Zn3SSeTe (space group #6) by DD-RSH-CAM → theoretical widest gap in the density of states around E_F 2.307 eV, theoretical HOMO-LUMO energy gap ΔE_HL 2.307 eV
RuPt5Pd4 (110) surface (space group #123), film 3.9 angstroms in thickness by PBEsol → mean density of states in a window of roughly ±0.2 eV centred on E_F 1.656 states/eV per atom
Rh2Ir5Pt (space group #21) by PBEsol → atomic volume 14.0 A^3/atom
Hf3TaNb3C7 (space group #8), neutral missing Nb atom (site 3 of 3), cell size N_atoms = 42 by N12 → mean density of states in a window of roughly ±0.4 eV centred on E_F 0.315 states/eV per atom
HfTiIr4Zn2 (space group #119) by TM (remark: doubtful: it includes the strain energy of another functional's geometry) → formation energy from the elements -0.63 eV/atom
CaH2F4 (space group Fddd) by HSE06 → theoretical minimum direct energy gap 9.997 eV
La3Te2S (10-10) surface (space group #164), film 11.2 angstroms in thickness by LDA (remark: doubtful: it includes the strain energy of another functional's geometry) → surface energy per unit area 1.13 J m-2
hexagonal Ti3Sn by r2SCAN → mean density of states in a window of roughly ±0.4 eV centred on E_F 1.108 states/eV per atom
CaHgBr2 (space group #166) by r2SCAN → lowest optical-branch frequency at the BZ center (negative for an imaginary mode) 15.82 cm⁻¹
Ba2TiMnSe6, (10-10) film, about 12 Å thick, with Te for the outermost Se by PBEsol → net magnetic moment μ 0.28 μB/atom
Sb3Te2 (11-20) surface (space group #166), film 10.5 angstroms in thickness by vdW-DF-C09 → theoretical energy band gap 0.00 eV
Sr4SbBr5 (space group C2/m) by r2SCAN+D3(BJ)-ATM+SOC (remark: doubtful: it includes the strain energy of another functional's geometry) → formation energy from the elements -2.27 eV/atom
Cu6Zn5Al (010) surface (space group #65), film 18.9 angstroms in thickness by HSE12s → work function φ 4.72 eV
Mg2CdAg3Cu2 (space group #21) by r2SCAN → volumetric mass density 7.734 g/cm³, average nearest-neighbor distance ⟨d_NN⟩ 2.812 Å, a-axis length 5.746 Å, length of lattice vector b 7.983 Å, c lattice constant 5.726 Å, average distance from Ag to its 12 nearest neighbors 2.851 Å
BaZnO2 (space group Pna21), (100) surface, 9.5 Å film by HSE06 → theoretical energy band gap 2.71 eV
In2GaAl3Sb6 (space group #25), Sn substitutional on Al (site 1 of 2), on 1 of 6 sublattice sites by HSE06 (remark: doubtful: it includes the strain energy of another functional's geometry) → ΔE_sub 1.16 eV
scandium monoselenide (ScSe) (space group #194), neutral missing Sc atom, cell size N_atoms = 32 by HSE06 → mean density of states in a window of roughly ±0.4 eV centred on E_F 0.355 states/eV per atom
LaRhNiSnAs (space group P4/nmm), neutral B interstitial, 30-atom cell by r2SCAN → maximum change in position of a host atom 0.501 Å
Sc6NiZn5 (space group Cmmm) by PET-OMat-S (machine-learned potential) → G_VRH 40.28 GPa, modulus of elasticity (Hill average) 103.0 GPa, Hill-averaged Poisson ratio 0.279, polycrystalline longitudinal elastic wave velocity v_l 5.143 km/s, polycrystalline transverse sound velocity 2.849 km/s, elastic-constant Debye temperature T_D 358.7 K
ScZr3O (space group R-3m), W substituting for Zr, 1 in 21 by optPBE-vdW → mean density of states in a window of roughly ±0.4 eV centred on E_F 1.010 states/eV per atom
cesium tetrafluoroaluminate (CsAlF4) (space group #189), Si substitutional on Al, on 1 of 6 sublattice sites by r2SCAN → a-axis length 9.718 Å, c lattice constant 3.710 Å, average bond length at the dopant site (6 nearest neighbors) 1.705 Å, ΔV/V (per-atom volumes) 5.504 %
Ti4SiC2Sb (space group #187) by HSE12 → mean density of states in a window of roughly ±0.2 eV centred on E_F 0.373 states/eV per atom
Cs2SrMgBi2 (space group P-4m2) by r2SCAN → a-axis length 5.404 Å, c lattice constant 9.139 Å
hafnium germanate (HfGeO4) (space group #141) by MACE-MPA-0 (machine-learned potential) → G_VRH 76.84 GPa, modulus of elasticity (Hill average) 204.2 GPa, elastic stiffness c11 337.7 GPa, elastic stiffness c12 81.31 GPa, elastic stiffness c13 137.8 GPa, elastic stiffness c33 429.7 GPa